DFT results

r2SCAN on HSE06 geometries gives a pair made of an aluminum-for-magnesium substitution and a nitrogen-for-oxygen substitution in B1 magnesium monoxide (charge +1, spin 1/2, about C2v symmetry, nucleus: Mg with 5 O at 2.10 to 2.11 Å and 1 N at 2.24 Å, 2.24 Å from the atom with the most spin) (remark: the isotropic part lacks core polarization) a ²⁵Mg isotropic hyperfine coupling constant of 2.26 MHz and an anisotropic ²⁵Mg hyperfine coupling constant b (A∥ = a + 2b) of -0.12 MHz.